Task: estimate the r2SCAN meta-GGA result for a defect pair of an As substitutional on Si and a Sn substitutional on Si in α-quartz SiO$_{2}$ (space group P3$_{2}$21, no. 154) (charge +1, atom: O with 1 As at 1.67 Å and 1 Sn at 2.00 Å, 1.7 Å from the defect).
Answer: net Bader charge on O in the ground state -1.17 e and Bader charge difference Δq of O (defective minus pristine crystal) 0.45 e

Q: What does r2SCAN on r2SCAN+rVV10 geometries give for a surface O atom (bonded to 2 Hf, and to Si of the adsorbate; 0.1 Å above the adsorbate-free surface's top heavy atom) beside reacted SiH2(NHtBu)2 (split into C4H12NSi (on Hf and O) and C4H10N (on Hf)) on pristine ($\bar{1}$11) facet of m-HfO$_{2}$ (surface coverage 0.76 nm⁻²) (remark: other products may be lower)?
A: The O Bader charge (ground state) is -1.51 e and the final-state partial charge on O from Bader analysis, including the charge of the core hole is -0.88 e.

Task: estimate the r2SCAN meta-GGA result for a defect pair of a C substitutional on Al and a C substitutional on O in α-Al$_{2}$O$_{3}$ (space group R$\bar{3}$c, no. 167) (in the q = -1 charge state).
Answer: 2-atom average of the O net atomic charge (Bader) at 3.2 Å from the defect center -1.67 e, O Bader charge (one atom, 3.3 Å from the defect center) -1.64 e, O Bader charge (one atom, 3.4 Å from the defect center) -1.68 e and Al Bader charge (one atom, 3.4 Å from the defect center) 2.52 e